## TiHfWO₆ [#1]
DFT-PBEsol results
atomic volume: 21.1 Å³ per atom

## ZrCdSeO₆ [#149]
DFT-PBEsol results
elastic stiffness coefficient c33: 130.4 GPa
elastic stiffness coefficient c44: 25.90 GPa
Poisson's ratio (Voigt–Reuss–Hill average): 0.348
longitudinal sound velocity vl (polycrystalline): 5.573 km/s
vt (polycrystal): 2.689 km/s
θD from the mean sound velocity: 388.9 K

## P₂Te₅ [#12], lattice fixed to that of As₂Te₅
rVV10 results
remark: without LO-TO splitting
ω_max(Γ): 261 cm-1

## ZnBeTe₂ [#160], under biaxial strain of +2.4% in the (0001) plane, other dimensions fixed
DFT-PBEsol results
calculated Eg: 1.83 eV

## ZnRhMg [#38]
DFT-r2SCAN results
heat of formation: -0.45 eV per atom

## BaLaZn2Si2 [P-3m1], -1% biaxial strain in the (0001) plane
DFT (LDA) results
mean density of states in a window of roughly ±0.2 eV centred on EF: 0.621 states/eV per atom

## Pt₂SnTiSe₈ [#10]
r²SCAN+rVV10 results
atomic volume: 23.0 Å³ per atom

## Mg2NiPd [Fm-3m]
vdW-DF2 results
mean density of states in a window of roughly ±0.2 eV centred on EF: 0.520 states/eV per atom
average Fermi velocity: 6.017 10⁵ m/s

## ordered AlTe₀.₂₅S₀.₇₅ [#8]
rVV10 results
K0: 30 GPa

## magnesium germanium nitride [#166]
DFT-PBEsol results
atomic volume: 13.7 Å³ per atom

## ordered Sc₀.₂₅Ga₀.₂₅Al₀.₅N [#111], under biaxial strain of +0.5% in the (001) plane
DD-PBE0 results
calculated minimum direct band gap: 4.723 eV

## LuTaSe4 [P2/c]
DFT-r2SCAN results
atomic volume: 24.5 Å³ per atom